1. thermal ALD of NiSi2 on Si-terminated NiSi2(111) from Ni(Me-amd)2, then Si2Cl6, then H2, doses: 10 Pa for 2 s then 100 Pa for 10 s then 100 Pa for 10 s, with 5 s purges, Me-amd: N,N'-dimethylacetamidinate: a mean-field microkinetic model on rev-vdW-DF2 (worse than guessing on published processes) (remark: this model missed its lab check; growth from the precursor alone may be false; the precursor already loosens a ligand as it lands; the model has no sink for the precursor's carbon, so any that stays limits growth; saturation is unsure, as dense layers rebuild the surface; unlimited, CVD-like growth from an endless supply of gas, off the film's composition, with solid C favoured) net Ni growth per cycle (400 °C) 2.0 atoms/nm², net Si growth per cycle (400 °C) 0.38 atoms/nm²
2. thermal ALD of Ni2Si on Ni-terminated δ-Ni2Si(100) (axes b < a < c) from Ni(dmap)2, then SiCl4, then H2, doses: 10 Pa for 2 s then 100 Pa for 10 s then 100 Pa for 10 s, with 5 s purges, dmap: 1-dimethylamino-2-propoxide: a mean-field microkinetic model on r2SCAN+rVV10//rev-vdW-DF2 (worse than guessing on published processes) (remark: this model missed its lab check; growth from the precursor alone may be false; the model has no sink for the precursor's carbon, so any that stays limits growth; no growth of Ni2Si; that may be false, as this functional puts deposition too far uphill; the cycles swing, perhaps falsely, and their mean is taken) net Ni growth per cycle (100 °C) 0.020 atoms/nm², net Si growth per cycle (100 °C) 0.011 atoms/nm²
3. thermal ALD of NiSi on Ni/Si-terminated NiSi(111) from Ni(iPr-amd)2, then Si3H8, doses: 10 Pa for 2 s then 100 Pa for 10 s, with 5 s purges, iPr-amd: N,N'-diisopropylacetamidinate: a mean-field microkinetic model on optB88-vdW//rev-vdW-DF2 (worse than guessing on published processes) (remark: this model missed its lab check; growth from the precursor alone may be false; the precursor already loosens a ligand as it lands; the model has no sink for the precursor's carbon, so any that stays limits growth; no growth of NiSi, with solid C favoured; that may be false, as this functional puts deposition too far uphill) net Ni growth per cycle (200 °C) 0.00 atoms/nm², net Si growth per cycle (200 °C) 0.00 atoms/nm², net Ni growth per cycle (300 °C) 0.00 atoms/nm², net Si growth per cycle (300 °C) 0.00 atoms/nm², net Ni growth per cycle (400 °C) 0.019 atoms/nm², net Si growth per cycle (400 °C) 0.038 atoms/nm²